Computed values

crystal; space group; theory; remark; energy of mixing from PdTe2 and HfTe2 in the P-3m1 structure [meV/atom]
HfPd2Te6; R-3; BEEF-vdW; doubtful: the cell and its end members may not have kept one structure; 98.16